## BiLiSeS (R3m)
r2SCAN results
mean atoms-in-molecules (AIM) charge on Li: 0.91 e
mean atoms-in-molecules (AIM) charge on Bi: 1.27 e
mean atoms-in-molecules (AIM) charge on Se: -1.00 e
mean atoms-in-molecules (AIM) charge on S: -1.18 e

## ScPd8Sn2 (Immm)
r2SCAN results
mean atoms-in-molecules (AIM) charge on Sc: 1.67 e
mean atoms-in-molecules (AIM) charge on Pd: -0.41 e
mean atoms-in-molecules (AIM) charge on Sn: 0.80 e

## Ti3B3N (Cmcm)
r2SCAN results
mean atoms-in-molecules (AIM) charge on Ti: 1.57 e
mean atoms-in-molecules (AIM) charge on B: -0.94 e
mean atoms-in-molecules (AIM) charge on N: -1.88 e

## MnCa4F10 (R-3m)
r2SCAN+U results
mean atoms-in-molecules (AIM) charge on Ca: 1.69 e
mean atoms-in-molecules (AIM) charge on Mn: 1.68 e
mean atoms-in-molecules (AIM) charge on F: -0.84 e

## CrCoI6 (C2/c)
r2SCAN+U+rVV10 results
mean atoms-in-molecules (AIM) charge on Co: 0.89 e
mean atoms-in-molecules (AIM) charge on Cr: 1.24 e
mean atoms-in-molecules (AIM) charge on I: -0.36 e

## ZnCa2Sr (P4mm)
r2SCAN results
mean atoms-in-molecules (AIM) charge on Sr: 1.08 e
mean atoms-in-molecules (AIM) charge on Ca: 0.41 e
mean atoms-in-molecules (AIM) charge on Zn: -1.91 e

## Ta6Sr3Si4O26 (P-62m)
r2SCAN results
mean atoms-in-molecules (AIM) charge on Sr: 1.71 e
mean atoms-in-molecules (AIM) charge on Ta: 3.10 e
mean atoms-in-molecules (AIM) charge on Si: 3.34 e
mean atoms-in-molecules (AIM) charge on O: -1.43 e

## Zn2HfGe2 (Cmcm)
r2SCAN results
mean atoms-in-molecules (AIM) charge on Hf: 1.52 e
mean atoms-in-molecules (AIM) charge on Zn: 0.03 e
mean atoms-in-molecules (AIM) charge on Ge: -0.79 e

## TcRbCsO4 (P21/m)
r2SCAN results
mean atoms-in-molecules (AIM) charge on Cs: 0.90 e
mean atoms-in-molecules (AIM) charge on Rb: 0.87 e
mean atoms-in-molecules (AIM) charge on Tc: 2.32 e
mean atoms-in-molecules (AIM) charge on O: -1.02 e

## AlGaBaSe4 (P4/nbm)
r2SCAN+rVV10 results
mean atoms-in-molecules (AIM) charge on Ba: 1.51 e
mean atoms-in-molecules (AIM) charge on Ga: 1.12 e
mean atoms-in-molecules (AIM) charge on Al: 2.22 e
mean atoms-in-molecules (AIM) charge on Se: -1.21 e

## Cd(NH3)2S (C2/c)
r2SCAN+rVV10 results
mean atoms-in-molecules (AIM) charge on Cd: 1.03 e
mean atoms-in-molecules (AIM) charge on N: -1.19 e
mean atoms-in-molecules (AIM) charge on H: 0.41 e
mean atoms-in-molecules (AIM) charge on S: -1.11 e

## Rh2CsO4 (Pmmn)
r2SCAN results
mean atoms-in-molecules (AIM) charge on Cs: 0.88 e
mean atoms-in-molecules (AIM) charge on Rh: 1.46 e
mean atoms-in-molecules (AIM) charge on O: -0.95 e